First-principles data

## V4ZnAl (space group P4/mmm)
DFT-r2SCAN results
ε_2^inter(0.5 eV): 38
ε_2^inter(0.75 eV): 40
ε_2^inter(1 eV): 37
ε_2^inter(1.25 eV): 30
ε_2^inter(1.5 eV): 30
ε_2^inter(2 eV): 27

## tetragonal HfPd₇Sb₂ (space group I4/mmm)
DFT-r2SCAN results
ε_2^inter(3 eV): 13
ε_2^inter(5 eV): 6.6

## tetragonal Sr₂MgAu₄Sn₃ (space group P-4m2)
DFT-r2SCAN results
ε_2^inter(3 eV): 10
ε_2^inter(5 eV): 5.7

## cubic ScAu₂In (space group Fm-3m)
DFT-r2SCAN results
ε_2^inter(0.5 eV): 15
ε_2^inter(0.75 eV): 20
ε_2^inter(1 eV): 37
ε_2^inter(1.25 eV): 39
ε_2^inter(1.5 eV): 31
ε_2^inter(2 eV): 14